Computed values

Compound	Space group	Case	Theory	Specific surface energy [J m-2]
W2Co	P42/mnm	(100) surface	r²SCAN	3.45